DFT results

optPBE-vdW run on Ti3MoCo2Si3 (Amm2), (010) surface, 21.5 Å film (remark: doubtful: it includes the strain energy of another functional's geometry) finished: E_surf = 2.60 J/m^2
r²SCAN run on Fe₅Co₃Pd₂ (P4/mmm), (101) surface plane, 10.8 Å film finished: E_surf = 2.39 J/m^2
PBEsol run on Ti₄Ir₃ (P6₃/m), (101̄0) surface plane, 12.9 Å film finished: E_surf = 2.51 J/m^2
PBEsol run on RuPt (R3̄m), (112̄0) surface plane, 8.1 Å film finished: E_surf = 2.71 J/m^2
optB88-vdW run on ordered RhZn₂Ge₀.₅Si₀.₅ (P6̄m2), (112̄0) surface plane, 4.1 Å film (remark: doubtful: it includes the strain energy of another functional's geometry) finished: E_surf = 1.24 J/m^2
MACE-MPA-0 (machine-learned potential) run on TiRuO₄ (P2₁/c), (001) surface plane, 7.3 Å film finished: E_surf = 1.11 J/m^2
PBEsol run on Zr₄Zn₃Al (P4/mmm), (110) surface plane, 10.8 Å film finished: E_surf = 1.77 J/m^2
HISS run on ScZr₇ (Immm), (010) surface plane, 9.8 Å film (remark: doubtful: it includes the strain energy of another functional's geometry) finished: E_surf = 2.03 J/m^2
MACE-MPA-0 (machine-learned potential) run on Co₂WSi₂ (I4/mmm), (100) surface plane, 7.0 Å film finished: E_surf = 2.28 J/m^2
PBEsol run on Zn₃Se₂Te (P6₃mc), (101̄0) surface plane, 7.1 Å film finished: E_surf = 0.30 J/m^2
SCAN+rVV10 run on CrRh₃ (Pm3̄m), (311) surface plane, 6.8 Å film (remark: doubtful: it includes the strain energy of another functional's geometry) finished: E_surf = 3.02 J/m^2
PBEsol run on Sr₃Ir₂Ga₄ (C2/m), (010) surface plane, 6.7 Å film finished: E_surf = 0.97 J/m^2
LDA run on CaRhSi (P4/nmm), (101) surface, 14.0 Å film (remark: doubtful: it includes the strain energy of another functional's geometry) finished: E_surf = 1.40 J/m^2
HSE06 run on TiRh4Al5 (P4/mmm), (110) surface, 8.3 Å film (remark: doubtful: it includes the strain energy of another functional's geometry) finished: E_surf = 2.04 J/m^2
PET-OMat-S (machine-learned potential) run on GaAl2As3 (P63mc), (10-10) surface, 6.9 Å film finished: E_surf = 0.57 J/m^2
vdW-DF-C09 run on Ti6MoCo5 (Cmmm), (010) surface, 12.5 Å film (remark: doubtful: it includes the strain energy of another functional's geometry) finished: E_surf = 2.54 J/m^2
vdW-DF-C09 run on V₇Cr (I4/mmm), (100) surface plane, 4.2 Å film (remark: doubtful: it includes the strain energy of another functional's geometry) finished: E_surf = 3.13 J/m^2
r²SCAN+D3(BJ) run on YAlCO (P63mc), (11-20) surface, 8.6 Å film finished: E_surf = 2.01 J/m^2
PBEsol run on MoRu₄Co (P6̄m2), (112̄0) surface plane, 8.1 Å film finished: E_surf = 3.31 J/m^2
LDA run on Pb₂CdS₃ (Immm), (001) surface plane, 18.2 Å film (remark: doubtful: it includes the strain energy of another functional's geometry) finished: E_surf = 0.53 J/m^2
r²SCAN run on Ti₂FeIr (Fm3̄m), (110) surface plane, 4.3 Å film (remark: doubtful) finished: E_surf = 2.24 J/m^2
SevenNet-l3i5 (machine-learned potential) run on ScHfTi2Sb2 (I4mm), (100) surface, 3.9 Å film finished: E_surf = 1.11 J/m^2
mBEEF run on Hf2CN (P4/nmm), (110) surface, 11.4 Å film (remark: doubtful: it includes the strain energy of another functional's geometry) finished: E_surf = 1.57 J/m^2
PET-OMAD-S (machine-learned potential) run on Sc₅Ir₄Ga (P4/mmm), (110) surface plane, 6.8 Å film finished: E_surf = 1.76 J/m^2
r²SCAN run on LaYSeS (R3m), (112̄0) surface plane, 12.1 Å film finished: E_surf = 1.03 J/m^2
HISS run on BaCuCrAs₂ (I4̄m2), (100) surface plane, 6.1 Å film (remark: doubtful: it includes the strain energy of another functional's geometry) finished: E_surf = 0.99 J/m^2
HSE06 run on ZrBi (P2₁3), (001) surface plane, 11.5 Å film (remark: doubtful: it includes the strain energy of another functional's geometry) finished: E_surf = 1.01 J/m^2
r²SCAN run on RbK₂PtO₄ (I4̄m2), (100) surface plane, 15.8 Å film finished: E_surf = 0.58 J/m^2
PBEsol run on LiBiF₄ (I4₁/a), (001) surface plane, 11.2 Å film finished: E_surf = 0.55 J/m^2
r²SCAN run on Ti₄Nb₂CN₅ (C2/m), (100) surface plane, 9.1 Å film finished: E_surf = 2.66 J/m^2
LDA run on Ta₂AlO₆ (P4₂/mnm), (100) surface plane, 4.6 Å film (remark: doubtful: it includes the strain energy of another functional's geometry) finished: E_surf = 1.57 J/m^2
PET-OMat-S (machine-learned potential) run on Na₂Li₂CaBi₂ (R3̄m), (112̄0) surface plane, 7.4 Å film finished: E_surf = 0.41 J/m^2